First-principles data

Co1 Ir1 O6 Sr3 [R-3c] by r2SCAN → formation energy from the elements -2.19 eV/atom
Bi2Te2.667Se0.333 [R-3m], random substitutional alloy by r2SCAN+rVV10 → formation energy from the elements -0.28 eV/atom
Mn0.722Pd0.278NiAs [P-62m], random substitutional alloy by r2SCAN → formation energy from the elements -0.36 eV/atom
LaV0.75Y0.25O3 [Pnma], random alloy by r2SCAN+U → formation energy from the elements -3.38 eV/atom
Mg3BN3 [P63/mmc] by r2SCAN → formation energy from the elements -1.04 eV/atom
Bi2O(SO4)2 [P-1] by r2SCAN → formation energy from the elements -1.48 eV/atom
Al3.75Ir0.25C3 [R-3m], random alloy by r2SCAN → formation energy from the elements -0.10 eV/atom
Ni0.492Al0.508 [Fm-3m], random substitutional alloy by r2SCAN → formation energy from the elements -0.38 eV/atom
Ga0.9Sc0.1TaO4 [P2/c], random substitutional alloy by r2SCAN → formation energy from the elements -2.76 eV/atom
S1 Te3 Ti2 [Pm] by r2SCAN+rVV10 → formation energy from the elements -1.00 eV/atom
Hf0.95Ti0.05O2 [P21/c], random substitutional alloy by r2SCAN → formation energy from the elements -3.77 eV/atom
Ni0.75Fe0.25CO3 [R-3c], random substitutional alloy by r2SCAN+U → formation energy from the elements -1.53 eV/atom